Simulation summary

regular Si-O bond near the interface of nitrided SiO2 on 4H-SiC(11-20), 0.7 Å into the amorphous SiO2 from interface 1, total charge 0, reaction: Si-O + H2O → Si-OH + H-O by RPBE + transition-state theory with a kT/h prefactor (remark: one path at one site in one model; may include a change elsewhere in the stack; not checked against measurements) => log10 of the zero-point-corrected forward rate per second (at 125 °C) 1.9, log10 of the zero-point-corrected forward rate per second (at 400 °C) 6.6, log10 of the zero-point-corrected reverse rate per second (at 125 °C) 11.0, log10 of the zero-point-corrected reverse rate per second (at 400 °C) 12.0